Calculated properties

With PET-OMat-S (machine-learned potential), we obtain for In$_{3}$Ga$_{3}$Al$_{2}$As$_{8}$ [P3m1, #156] a single-crystal elastic constant C44 of 26.71 GPa.

Calculations on Fe9Pt2Ni [P4/mmm] with EAM (force field) (remark: doubtful: it relaxed to a cell whose proportions differ from the given one's by over 8%) yield a single-crystal elastic constant C44 of 125.1 GPa, a Poisson's ratio (Hill) of 0.322, an isotropic aggregate V$_{P}$ of 5.290 km s⁻¹, a transverse wave speed c$_{T}$ in a polycrystalline solid of 2.711 km s⁻¹ and a Θ$_{D}$ (elastic) of 400.0 K.